Q: What does DFT-HSE06 give for VP4 (C2/c) (-0.8% biaxial strain in the (100) plane)?
A: The theoretical band gap E$_{g}$ is 0.00 eV.

Task: estimate the DFT-HSE06 result for Ga$_{4}$AlP$_{4}$As (No. 44).
Answer: theoretical band gap E$_{g}$ 2.13 eV